Calculated properties

1. orthorhombic CsHoZnSe3 [Cmcm, no. 63]: r2SCAN+rVV10 Bader partial charge averaged over Cs sites 0.81 e, Bader partial charge averaged over Ho sites 1.90 e, Bader partial charge averaged over Zn sites 0.73 e, Bader partial charge averaged over Se sites -1.15 e
2. trigonal CaPbTeO6 [P312, no. 149]: r2SCAN Bader partial charge averaged over Ca sites 1.68 e, Bader partial charge averaged over Pb sites 2.17 e, Bader partial charge averaged over Te sites 3.40 e, Bader partial charge averaged over O sites -1.21 e
3. orthorhombic K2Cu2Te5 [Cmcm, no. 63]: r2SCAN+rVV10 Bader partial charge averaged over K sites 0.79 e, Bader partial charge averaged over Cu sites 0.20 e, Bader partial charge averaged over Te sites -0.40 e
4. monoclinic SrAsP2 [C2/m, no. 12]: r2SCAN Bader partial charge averaged over Sr sites 1.46 e, Bader partial charge averaged over As sites -0.06 e, Bader partial charge averaged over P sites -0.70 e
5. tetragonal Zr3NbZn2 [P4/mmm, no. 123]: r2SCAN Bader partial charge averaged over Zr sites 0.95 e, Bader partial charge averaged over Nb sites -0.74 e, Bader partial charge averaged over Zn sites -1.06 e
6. anti-ThCr2Si2-type Er2BiO2: r2SCAN Bader partial charge averaged over Er sites 2.03 e, Bader partial charge averaged over Bi sites -1.23 e, Bader partial charge averaged over O sites -1.41 e
7. tetragonal Au5ZnSn [P4/mmm, no. 123]: r2SCAN Bader partial charge averaged over Au sites -0.28 e, Bader partial charge averaged over Zn sites 0.64 e, Bader partial charge averaged over Sn sites 0.79 e
8. Ag7CuF12 [P-1]: r2SCAN+U Bader partial charge averaged over Ag sites 0.99 e, Bader partial charge averaged over Cu sites 1.42 e, Bader partial charge averaged over F sites -0.69 e
9. monoclinic Sc2Ru3Al2 [C2/m, no. 12]: r2SCAN Bader partial charge averaged over Sc sites 1.52 e, Bader partial charge averaged over Ru sites -1.88 e, Bader partial charge averaged over Al sites 1.30 e
10. tetragonal Hf2FeB2 [P4/mbm, no. 127]: r2SCAN Bader partial charge averaged over Hf sites 1.63 e, Bader partial charge averaged over Fe sites -0.44 e, Bader partial charge averaged over B sites -1.41 e
11. CrVO4-type AlPO4: r2SCAN Bader partial charge averaged over Al sites 2.61 e, Bader partial charge averaged over P sites 3.91 e, Bader partial charge averaged over O sites -1.63 e
12. tetragonal BaCuS2 [P4/nmm, no. 129]: r2SCAN Bader partial charge averaged over Ba sites 1.49 e, Bader partial charge averaged over Cu sites 0.59 e, Bader partial charge averaged over S sites -1.04 e
13. Tm10S19 [P42/n]: r2SCAN Bader partial charge averaged over Tm sites 1.97 e, Bader partial charge averaged over S sites -1.04 e
14. orthorhombic SrLa4Te6 [Cmcm, no. 63]: r2SCAN+rVV10 Bader partial charge averaged over Sr sites 1.51 e, Bader partial charge averaged over La sites 1.62 e, Bader partial charge averaged over Te sites -1.33 e
15. monoclinic Cu3InTiTe4 [P21/m, no. 11]: r2SCAN+rVV10 Bader partial charge averaged over Cu sites 0.14 e, Bader partial charge averaged over In sites 0.62 e, Bader partial charge averaged over Ti sites 1.44 e, Bader partial charge averaged over Te sites -0.62 e
16. orthorhombic Sc2AgIn3 [Pmm2, no. 25]: r2SCAN Bader partial charge averaged over Sc sites 1.36 e, Bader partial charge averaged over Ag sites -0.76 e, Bader partial charge averaged over In sites -0.65 e
17. orthorhombic KBiCd2F8 [Pmmm, no. 47]: r2SCAN Bader partial charge averaged over K sites 0.88 e, Bader partial charge averaged over Bi sites 2.27 e, Bader partial charge averaged over Cd sites 1.53 e, Bader partial charge averaged over F sites -0.78 e
18. trigonal MgCrTeO6 [P-31c, no. 163]: r2SCAN Bader partial charge averaged over Mg sites 1.75 e, Bader partial charge averaged over Cr sites 2.09 e, Bader partial charge averaged over Te sites 3.42 e, Bader partial charge averaged over O sites -1.21 e
19. monoclinic NiN2Se2 [C2/m, no. 12]: r2SCAN+rVV10 Bader partial charge averaged over Ni sites 0.51 e, Bader partial charge averaged over N sites -0.01 e, Bader partial charge averaged over Se sites -0.24 e
20. monoclinic Sc3Ni2Zn4 [C2/m, no. 12]: r2SCAN Bader partial charge averaged over Sc sites 1.52 e, Bader partial charge averaged over Ni sites -1.10 e, Bader partial charge averaged over Zn sites -0.59 e
21. orthorhombic Ca2Pd3Al9 [Cmcm, no. 63]: r2SCAN Bader partial charge averaged over Ca sites 1.27 e, Bader partial charge averaged over Pd sites -3.51 e, Bader partial charge averaged over Al sites 0.89 e
22. rhombohedral Rb4Y3ScTe8 [R-3m, no. 166]: r2SCAN+rVV10 Bader partial charge averaged over Rb sites 0.77 e, Bader partial charge averaged over Y sites 1.88 e, Bader partial charge averaged over Sc sites 1.74 e, Bader partial charge averaged over Te sites -1.31 e
23. rhombohedral GdSc(BO3)2 [R-3, no. 148]: r2SCAN Bader partial charge averaged over Gd sites 2.28 e, Bader partial charge averaged over Sc sites 2.19 e, Bader partial charge averaged over B sites 2.42 e, Bader partial charge averaged over O sites -1.55 e
24. monoclinic Ca3Y2Pt4 [P21/c, no. 14]: r2SCAN Bader partial charge averaged over Ca sites 1.33 e, Bader partial charge averaged over Y sites 1.74 e, Bader partial charge averaged over Pt sites -1.87 e